Computed values

| compound | system | theory | remark | result |
|---|---|---|---|---|
| bare W(110) slab | reaction Hf(NEtMe)4 → C12H31HfN4* + H* (by C-H scission; Hf(NEtMe)4 = tetrakis(ethylmethylamido)hafnium) at a full inhibitor layer of butanethiol (bound by BuSH → C4H9* + S* + ½ H2; 2.7 per nm²), less one molecule per cell,, surface cell area 1.48 nm², p = 10 Pa | transition-state theory on r2SCAN+rVV10 | not checked against measurements; a product has no bond to the surface, and might desorb; with estimated vibrations | lg(k$_{rev}$/s⁻¹), T = 250 °C 11.4 |
| bare Mo(110) slab | reaction Mo(NMe2)4 → C8H23MoN4* + H* (by C-H scission; Mo(NMe2)4 = tetrakis(dimethylamido)molybdenum) at a full inhibitor layer of bis(dimethylamino)dimethylsilane (bound by SiMe2(NMe2)2 → SiC6H17N2* + ½ H2; 2.0 per nm²), surface cell area 1.54 nm², p = 10 Pa | transition-state theory on optB88-vdW//r2SCAN+rVV10 | not checked against measurements; a product has no bond to the surface, and might desorb; the inhibitors move aside, over an unknown barrier; with estimated vibrations | lg(k$_{rev}$/s⁻¹), T = 250 °C 2.3 |
| bare TiN(100) | reaction MoCl5 → MoCl4* + Cl* at a full inhibitor layer of pyridine (bound by pyridine → C5H4N* + ½ H2; 4.5 per nm²), 1.78 nm² cell, gas at 10 Pa | transition-state theory on rev-vdW-DF2//r2SCAN+rVV10 | not checked against measurements; each molecule is taken to wait as the bound ion; from a constrained structure, not a true saddle; the top may be a constrained point on the way into the layer; with estimated vibrations | lg(k$_{rev}$/s⁻¹), T = 400 °C 8.2 |
| amorphous Al$_{2}$O$_{3}$ surface bearing 7.2 OH groups per nm² | reaction O-H* + BCl3 → O-BCl2* + HCl, surface cell area 1.11 nm², p = 10 Pa | transition-state theory on r2SCAN+rVV10 | this method missed its lab check on sticking probabilities; a lower path may exist; one patch of a glass that a learned potential made; other bonds change too; the saddle may be that of another motion; the slab has a lower form; with estimated vibrations | lg(k$_{rev}$/s⁻¹), T = 250 °C 7.5; log10 of the reactive uptake coefficient at 250 °C 0.0 |
| bare Ru(0001) slab | reaction SiH3(NiPr2) → SiH2(NiPr2)* + H* (SiH3(NiPr2) = (diisopropylamino)silane) at a full inhibitor layer of (dimethylamino)trimethylsilane (bound by SiMe3(NMe2) → SiC5H14N* + ½ H2; 1.9 per nm²), surface cell area 1.57 nm², p = 10 Pa | transition-state theory on rev-vdW-DF2//r2SCAN+rVV10 | not checked against measurements; other bonds change too; the inhibitors move aside, over an unknown barrier; with estimated vibrations | lg(k$_{rev}$/s⁻¹), T = 250 °C 11.0; log10 of the reactive uptake coefficient at 250 °C 0.0 |
| Cu$_{2}$O(100) with a bridging OH density of 5.6 nm⁻², as a model of the native oxide on Cu | reaction O-H* + Ru(EtCp)(dmpd) → O-Ru(EtCp)* + Hdmpd (Ru(EtCp)(dmpd) = (2,4-dimethylpentadienyl)(ethylcyclopentadienyl)ruthenium), surface cell area 1.43 nm², p = 10 Pa | transition-state theory on HSE06-D3(BJ)//r2SCAN+rVV10 | r2SCAN+rVV10 missed its lab check on sticking probabilities; the saddle may be that of another motion | lg(k$_{rev}$/s⁻¹), T = 250 °C 9.2; log10 of the reactive uptake coefficient at 250 °C -8.1 |
| amorphous HfO$_{2}$ surface bearing 6.7 OH groups per nm² | reaction [C4H10O3P]H* + Hf(OtBu)4 → [C4H10O3P]Hf(OtBu)3* + tBuOH (Hf(OtBu)4 = tetrakis(tert-butoxo)hafnium) at a full inhibitor layer of butylphosphonic acid (bound by BuPO3H2 + OH* → PC4H10O3* + H2O; 3.3 per nm²), surface cell area 1.19 nm², p = 10 Pa | transition-state theory on optB88-vdW//r2SCAN+rVV10 | not checked against measurements; one patch of a glass that a learned potential made; with estimated vibrations | lg(k$_{rev}$/s⁻¹), T = 250 °C 10.9; Arrhenius activation energy for desorption of the gaseous product at 250 °C 0.39 eV; log10 k$_{des}$ (k$_{des}$ in s⁻¹) for the gaseous product at 250 °C 12.0; log10 of the reactive uptake coefficient at 250 °C -11.7 |
| amorphous Si$_{3}$N$_{4}$ with 4.3 NH$_{2}$ and 4.3 NH per 100 Å² of surface | reaction N-H* + WOCl4 → N-WOCl3* + HCl, surface cell area 1.16 nm², p = 10 Pa | transition-state theory on optB88-vdW//r2SCAN+rVV10 | r2SCAN+rVV10 missed its lab check on sticking probabilities; its edge-sharing tetrahedra may be unusually reactive; one patch of a glass that a learned potential made; the saddle may be that of another motion; the slab has a lower form | lg(k$_{rev}$/s⁻¹), T = 250 °C 12.2; log10 of the reactive uptake coefficient at 250 °C 0.0 |
| amorphous SiO2 with 4.1 OH per nm² | reaction O-H* + Hf(MeCp)2Me2 → O-Hf(MeCp)2Me* + CH4 (Hf(MeCp)2Me2 = dimethylbis(methylcyclopentadienyl)hafnium) at a full inhibitor layer of (dimethylamino)trimethylsilane (bound by SiMe3(NMe2) + H* → SiC3H9* + C2H7N; 2.8 per nm²), 1.45 nm² cell, gas at 10 Pa | transition-state theory on ωB97M-V//r2SCAN+rVV10 | not checked against measurements; a spectator ligand has slipped on or left its metal; from a constrained structure, not a true saddle; one patch of a glass that a learned potential made; the slab has a lower form; with estimated vibrations | lg(k$_{rev}$/s⁻¹), T = 250 °C 2.6 |
| bare (001) face of TiSi$_{2}$ in the C54 structure (Strukturbericht notation) | reaction Hf(NMe2)4 → C8H23HfN4* + H* (by C-H scission; Hf(NMe2)4 = tetrakis(dimethylamido)hafnium) at a full inhibitor layer of butanal (bound by butanal → C4H7O* + H*; 3.8 per nm²), surface cell area 1.57 nm², p = 10 Pa | transition-state theory on rev-vdW-DF2//r2SCAN+rVV10 | not checked against measurements; a product has no bond to the surface, and might desorb; an unconfirmed saddle; the inhibitors move aside, over an unknown barrier; the slab has a lower form; with estimated vibrations | lg(k$_{rev}$/s⁻¹), T = 250 °C 11.5 |
| a-MoO$_{3}$ with 4.1 OH/nm² (Mo native oxide model) | reaction MoF6 → MoF5* + F* (with one of the surface's OH pulled off it and onto the Mo, so that the unit has no bond to the surface), surface cell area 1.46 nm², p = 10 Pa | transition-state theory on ωB97M-V//r2SCAN+rVV10 | r2SCAN+rVV10 missed its lab check on sticking probabilities; a product has no bond to the surface, and might desorb; from a constrained structure, not a true saddle; one patch of a glass that a learned potential made; with estimated vibrations | lg(k$_{rev}$/s⁻¹), T = 250 °C 6.1 |
| bare Cu(111) slab | reaction HfCp(NMe2)3 → C11H22HfN3* + H* (by C-H scission; HfCp(NMe2)3 = (cyclopentadienyl)tris(dimethylamido)hafnium) at a full inhibitor layer of ethanol (bound by EtOH → C2H5O* + ½ H2; 4.7 per nm²), surface cell area 1.48 nm², p = 10 Pa | transition-state theory on rev-vdW-DF2//r2SCAN+rVV10 | not checked against measurements; a product has no bond to the surface, and might desorb; the inhibitors move aside, over an unknown barrier; with estimated vibrations | lg(k$_{rev}$/s⁻¹), T = 250 °C 11.3 |